Computed values

1. cubic Fe₂CoPd (Fm3̄m), (110) surface: r2SCAN work function 4.66 eV
2. orthorhombic Nb₂WCoB₃ (Cmcm), (113) surface: r2SCAN work function 4.59 eV
3. Cr3CAs (Cmcm), (130) surface: r2SCAN work function 4.50 eV
4. trigonal Cs₃AgI₂ (P3̄m1), (0001) surface: r2SCAN work function 2.44 eV
5. tetragonal ThCo₂ (I4₁/amd), (110) surface: r2SCAN work function 3.51 eV
6. orthorhombic MnFe₂Pd (Immm), (103) surface: r2SCAN work function 3.87 eV
7. tetragonal Th₂NiC₂ (I4/mmm), (110) surface, spin polarization neglected: r2SCAN work function 2.93 eV
8. orthorhombic Mg₂Ni₂H (Cmce), (010) surface, spin polarization neglected: r2SCAN work function 3.91 eV
9. D019 Fe₃Ga, (112̄0) surface: r2SCAN work function 4.17 eV
10. monoclinic Hf₈C₂N₃ (C2/m), (111̄) surface: r2SCAN work function 3.55 eV
11. CoPd5Si2 (P-1), (010) surface: r2SCAN work function 4.25 eV
12. tetragonal YMn₂B₂ (I4/mmm), (001) surface: r2SCAN work function 2.90 eV
13. cubic VRu₃ (Pm3̄m), (111) surface: r2SCAN work function 4.77 eV
14. monoclinic Cr₂Mn₃H₅ (C2/m), (103̄) surface: r2SCAN work function 4.12 eV
15. cubic Fe₂Pd₆B (Fm3̄m), (311) surface: r2SCAN work function 4.61 eV
16. tetragonal Fe₂ZnAl₃ (I4₁22), (101) surface: r2SCAN work function 4.05 eV
17. monoclinic TiVPd₂Si₂ (P2₁/m), (112̄) surface: r2SCAN work function 4.59 eV
18. tetragonal TiMoAl₆ (P4/mmm), (113) surface: r2SCAN work function 4.26 eV
19. cubic ClF₆ (Im3̄m), (110) surface, same facet, different termination: r2SCAN work function 8.10 eV
20. Ni5CuSbSe2 (I-4m2), (001) surface, no spin: r2SCAN work function 4.17 eV
21. orthorhombic LaCoSi₂ (Cmcm), (010) surface: r2SCAN work function 4.13 eV
22. trigonal BaGe₂ (barium digermanide) (P3̄m1), (112̄0) surface: r2SCAN work function 3.12 eV
23. rhombohedral La₂Pd₁₇ (R3̄m), (101̄0) surface: r2SCAN work function 4.37 eV
24. antiperovskite Fe₃ZnN, (111) surface: r2SCAN work function 5.19 eV